First-principles data

1. baddeleyite-type HfO₂, (Ba_Hf–F_O) defect complex: PBE0 binding energy (positive if they attract) (Ba_Hf(-2) + F_O(+1) → Ba_Hf–F_O(-1)) 1.02 eV, binding energy (positive if they attract) (Ba_Hf(-2) + F_O(-1) → Ba_Hf–F_O(-3)) 1.00 eV